Simulation summary

an Au2 Mg1 Mn1(110) slab [P4/mmm] (6.8 Å film) was studied in GGA-PBEsol, where its mean distance to the nearest neighbour equals 2.711 Å, its distance between the film's outermost nuclei equals 4.771 Å and its shortest distance between two atoms equals 2.650 Å. a C5 Hf1 Ta3 W1(110) slab [I4mm] (8.9 Å film) was studied in r²SCAN, where its mean distance to the nearest neighbour equals 2.131 Å, its distance between the film's outermost nuclei equals 6.870 Å and its shortest distance between two atoms equals 1.969 Å. an As2 Ni1 Sr1 Ti1(100) slab [I-4m2] (7.9 Å film) was studied in r²SCAN, where its mean distance to the nearest neighbour equals 2.546 Å, its distance between the film's outermost nuclei equals 8.701 Å and its shortest distance between two atoms equals 2.311 Å. Within r²SCAN, a Cs1 S2 V1(001) slab [C2/c] (10.3 Å film) is found to have a mean distance to the nearest neighbour of 2.562 Å, a distance between the film's outermost nuclei of 9.533 Å and a shortest distance between two atoms of 2.130 Å.